With PBEsol, we obtain for GaBP2 (P-4m2, #115) a bulk modulus B of 118 GPa.

With PBEsol, we obtain for AgScSiSe4 (I-4, #82) a bulk modulus B of 33 GPa.

Calculations on Ti4SeS (P-6m2, #187) (in the unit cell of Hf4SeS) with PBEsol+SOC (remark: doubtful: the average over energy may be far from the value at the Fermi level itself, and can even change the other way) yield a density of states within about 0.2 eV of the Fermi energy of 0.957 states/eV per atom.

Calculations on La2AsO2 (I4/mmm, #139) (in the unit cell of Y2AsO2) with r2SCAN yield a density of states within about 0.2 eV of the Fermi energy of 0.233 states/eV per atom.